- isolated slab with 8 metal-atom layers built from bulk ferroelectric Pca21 HfO2 in the (111) orientation, 4 adsorbed H2O per face in a 45 Å² cell, negative face given 1 H⁺ taken from the positive face, polar direction c: LDA on r2SCAN+rVV10 geometries (remark: not checked against measurements; some molecules are loosely bound and turn easily; sensitive to the arrangement of H) vacuum level offset ΔE_vac (positive polar face minus negative polar face) 1.09 eV
- amorphous SiO2 surface at a coverage of 4.1 OH per nm², N atom (in C4H12N2Sn; bonded to 2 C and Sn; accepting an H bond from O) of the adsorbed product of the step O-H* + O-Sn(NMe2)3* → (O)2Sn(NMe2)2* + HNMe2 (earlier: Sn(NMe2)4 binds at O-H and loses NMe2 as HNMe2), θ = 0.69 nm⁻²: PBEsol ΔSCF on r2SCAN+rVV10 geometries (remark: not checked against measurements; one small patch, and a learned potential made the glass; the surface is metastable, as it has a lower form; the product may have lower forms) N 1s CLS w.r.t. N coordinated to 2 C and 1 Sn in a free Sn(NMe2)4 molecule 1.52 eV
- La-doped wurtzite AlN with La on 16.7% of cation sites, filling adjacent (0001) planes one after another, Al40La8N48 cell at zero stress, most favorable ferroelectric switching path found without constraints in 48 formula units: DFT (LDA) (remark: not checked against measurements; the path passes a structure below both polar states; the saddle is unconfirmed) ferroelectric switching barrier 29.9 meV per formula unit
- AlN(0001) with every outermost Al atom capped, 75% by NH2 and 25% by NH3, reaction N-H* + SiMe3(NMe2) → N-SiMe3* + HNMe2 (SiMe3(NMe2) = (dimethylamino)trimethylsilane), 1.00 nm² of surface per supercell: r2SCAN+rVV10 (remark: the polar slab has an unscreened field) newly formed Si-N bond length in the product 1.82 Å
- Sc-doped wurtzite GaN with Sc on 50% of cation sites, filling adjacent (0001) planes one after another, stress-free Ga24Sc24N48 supercell, coherent polarization reversal via the layered hexagonal structure: r2SCAN+rVV10 (remark: not checked against measurements) ferroelectric switching barrier 99.7 meV per formula unit, energy difference between the reversed and initial states at fixed dopant positions 0.0 meV per formula unit
- sublimation 1/2 Ga2(dmae)2(Me)4(s) → GaC6H16NO(g), molecular crystal, space group Pna21, hypothetical packing copied from the In analogue: PBE0-D4//rev-vdW-DF2 (remark: the same calculation in rev-vdW-DF2 missed its lab check on differences between like compounds) electronic sublimation energy (no vibrational corrections) 105.1 kJ/mol, heat of sublimation at 298 K 100.1 kJ/mol
- 2×1-reconstructed Si(100) slab with both atoms of every dimer singly H-terminated, C atom (in C12H30HfN3; bonded to 2 H, N and C; one of 6 alike) of the adsorbed product of the step Si-H* + Hf(NEt2)4 → Si-Hf(NEt2)3* + HNEt2, θ = 0.85 nm⁻²: r2SCAN on r2SCAN+rVV10 geometries (remark: the product may have lower forms) Q_Bader of C (ground state) 0.46 e, Bader atomic charge q(C) in the core-hole final state, hole charge counted -0.72 e, ΔN_Bader of the adsorbate (core-hole state minus ground state, overestimates charge transfer) 0.17, full span of initial-state C 1s XPS shifts within the set of like atoms (highest − lowest) 0.29 eV
- Cu in the symmetric tilt Σ3(111)/[1-10] GB of fcc Ir, 1 solute atom per 0.77 nm²: DFT-r2SCAN (remark: only its sign was checked against measurements) free-surface minus interface segregation energy per solute atom (Rice-Wang, negative = embrittling), with the most stable site on either fracture surface -0.11 eV, change in ideal work of separation per area, solute in its most stable free-surface site on either side -0.02 J/m^2
- H* + Ta(CH3)F4* → CH4* + TaF4* on Al-terminated Al3Ta(110): harmonic transition-state theory on r2SCAN+rVV10//rev-vdW-DF2 (remark: the same calculation in rev-vdW-DF2 missed its lab check on barriers) log10(k_rev/s⁻¹) at 300 °C, per site at unit coverages 1.1
- gas-phase ion-pair formation e⁻ + GeH3(NHMe) → GeH3⁻ + NHMe⁺ (rearranged) + e⁻: B2GP-PLYP-D3(BJ)//ωB97X-D3(BJ) (remark: not checked against measurements) reaction threshold energy from thermochemistry at 0 K 7.72 eV
- gaseous SiMe3(NHtBu), name: (tert-butylamino)trimethylsilane: ωB97M-V without VV10//ωB97X-D3(BJ) (remark: not checked against measurements) mean static electronic polarizability volume α′ 18.1 Å³
- an isolated pair of neutral Co atoms, lowest electronic state found, the interaction energy over the bare nuclei's repulsion: scalar-relativistic r2SCAN (remark: not checked against measurements; r2SCAN's free Co atom has a configuration that isn't the lowest in CCSD(T)) screening function Φ(R = 1.4 Å) 0.000807, screening function Φ(R = 1.5 Å) 0.000363, screening function Φ(R = 1.6 Å) 7.3e-05, screening function Φ(R = 1.8 Å) -0.000250, screening function Φ(R = 2 Å) -0.000386